Calculated properties

4Hc-tantalum diselenide, Sn replacing Ta (Sn_{Ta}) (site 1 of 2), 1 in 12 by optB88-vdW => density of states N(E) averaged over approximately E_F ± 0.4 eV 0.647 states/eV per atom
tungsten, La substitutional (La_{W}), 12.5% La by LAK => density of states N(E) averaged over approximately E_F ± 0.4 eV 0.569 states/eV per atom
Fe5Pt6Ni (space group Cmmm, No. 65), neutral antisite Fe on the Pt sublattice (Fe_{Pt}) (next to 6 Fe, 2 Ni and 4 Pt), 36-atom cell by PBEsol => density of states N(E) averaged over approximately E_F ± 0.4 eV 0.891 states/eV per atom, DOS spin polarization near E_F -36.94 %, M_tot per cell 54.79 μB, largest atomic spin magnetic moment 3.045 μB
W2Re2SSe7 (space group P1, No. 1), neutral Se-site vacancy (V_{Se}) (site 6 of 7), 24-atom cell by r2SCAN+rVV10 => density of states N(E) averaged over approximately E_F ± 0.4 eV 0.319 states/eV per atom